With HSE06+D3(BJ), we obtain for Mo2NbS3Te2Se (Cm) a mean density of states in a window of roughly ±0.2 eV centred on E_F of 0.220 states/eV per atom.